With DFT-HSE06, we obtain for Zn on Sr's site in cubic SrTiO3 in Pm-3m a nearest-neighbour Zn–O distance, charge state +2 of 1.98 angstrom, a distance of the Zn atom from the lattice site, charge +2 of 0.81 angstrom, a nearest-neighbour Zn–O distance, charge state 0 of 2.07 angstrom and a distance of the Zn atom from the lattice site, charge 0 of 0.91 angstrom.
Calculations on a substitutional Zn impurity at the Sn site (Zn_Sn) in rutile stannic oxide in P4₂/mnm with DFT-HSE06 yield a nearest-neighbour Zn–O distance, charge state +1 of 1.89 angstrom, a distance of the Zn atom from the lattice site, charge +1 of 0.46 angstrom, a nearest-neighbour Zn–O distance, charge state -1 of 2.05 angstrom, a distance of the Zn atom from the lattice site, charge -1 of 0.00 angstrom, a nearest-neighbour Zn–O distance, charge state -2 of 2.09 angstrom and a distance of the Zn atom from the lattice site, charge -2 of 0.01 angstrom.
With DFT-r2SCAN, we obtain for a substitutional Zn impurity at the Al site (Zn_Al) in YAG (yttrium aluminum garnet) (Wyckoff position 24d, coordinated by 4 O at an average distance of 1.77 Å) (remark: this charge state isn't settled) a nearest-neighbour Zn–O distance, charge state +2 of 1.78 angstrom, a distance of the Zn atom from the lattice site, charge +2 of 0.99 angstrom, a nearest-neighbour Zn–O distance, charge state 0 of 1.87 angstrom and a distance of the Zn atom from the lattice site, charge 0 of 0.02 angstrom.
With DFT-r2SCAN, we obtain for a substitutional Zn impurity at the Y site (Zn_Y) in C-type yttrium(III) oxide (Wyckoff position 24d, coordinated by 6 O at an average distance of 2.28 Å) (remark: this charge state isn't settled) a nearest-neighbour Zn–O distance, charge state +3 of 1.96 angstrom and a distance of the Zn atom from the lattice site, charge +3 of 0.64 angstrom.
Calculations on a Zn interstitial (Znᵢ) in monoclinic tungstic oxide in P2₁/c with DD-RSH-CAM yield a nearest-neighbour Zn–O distance, charge state +2 of 2.09 angstrom and a nearest-neighbour Zn–O distance, charge state +1 of 2.11 angstrom.
With DFT-r2SCAN, we obtain for Zn on Zr's site in monoclinic ZrO2 in P21/c (remark: this charge state isn't settled) a nearest-neighbour Zn–O distance, charge state +2 of 2.00 angstrom, a distance of the Zn atom from the lattice site, charge +2 of 0.48 angstrom, a nearest-neighbour Zn–O distance, charge state +1 of 2.01 angstrom and a distance of the Zn atom from the lattice site, charge +1 of 0.52 angstrom.
Calculations on a substitutional Zn impurity at the Ge site (Zn_Ge) in alpha-quartz germanium oxide in P3₁21 with DFT-HSE06 (remark: this charge state isn't settled) yield a nearest-neighbour Zn–O distance, charge state +4 of 1.99 angstrom, a distance of the Zn atom from the lattice site, charge +4 of 2.47 angstrom, a nearest-neighbour Zn–O distance, charge state +2 of 1.83 angstrom, a distance of the Zn atom from the lattice site, charge +2 of 1.94 angstrom, a nearest-neighbour Zn–O distance, charge state -1 of 1.87 angstrom and a distance of the Zn atom from the lattice site, charge -1 of 0.37 angstrom.
With DD-RSH-CAM, we obtain for a Zn interstitial (Znᵢ) in anatase (titania) a nearest-neighbour Zn–O distance, charge state +2 of 1.94 angstrom and a nearest-neighbour Zn–O distance, charge state +1 of 1.95 angstrom.
Calculations on a Zn interstitial (Znᵢ) in B-tantalum(V) oxide in C2/c with DFT-r2SCAN yield a nearest-neighbour Zn–O distance, charge state +2 of 1.92 angstrom.
Calculations on a substitutional Zn impurity at the La site (Zn_La) in hexagonal lanthanum(III) oxide with DFT-r2SCAN yield a nearest-neighbour Zn–O distance, charge state +1 of 1.95 angstrom, a distance of the Zn atom from the lattice site, charge +1 of 0.55 angstrom, a nearest-neighbour Zn–O distance, charge state -1 of 1.99 angstrom, a distance of the Zn atom from the lattice site, charge -1 of 0.73 angstrom, a nearest-neighbour Zn–O distance, charge state -3 of 2.59 angstrom and a distance of the Zn atom from the lattice site, charge -3 of 0.35 angstrom.
With DFT-HSE06, we obtain for a substitutional Zn impurity at the Ta site (Zn_Ta) in LiNbO3-type lithium metatantalate (remark: this charge state isn't settled) a nearest-neighbour Zn–O distance, charge state +3 of 1.86 angstrom, a distance of the Zn atom from the lattice site, charge +3 of 1.75 angstrom, a nearest-neighbour Zn–O distance, charge state +2 of 1.84 angstrom, a distance of the Zn atom from the lattice site, charge +2 of 1.06 angstrom, a nearest-neighbour Zn–O distance, charge state -3 of 2.01 angstrom and a distance of the Zn atom from the lattice site, charge -3 of 0.03 angstrom.
Calculations on a substitutional Zn impurity at the Nb site (Zn_Nb) in rhombohedral LN in R3c with DFT-r2SCAN yield a nearest-neighbour Zn–O distance, charge state -3 of 2.01 angstrom and a distance of the Zn atom from the lattice site, charge -3 of 0.02 angstrom.